compound; symmetry; system; theory; remark; calculated occupied-unoccupied gap [eV]; total magnetization of the cell [μB]; maximum local spin moment [μB]
Zr2FePtSb2; I-42d; neutral Fe-on-Pt antisite, 24-atom cell; HSE12; doubtful: the moment doesn't fit the electron count, so bands are partly filled on this k-mesh; 0.000; 2.5; 2.411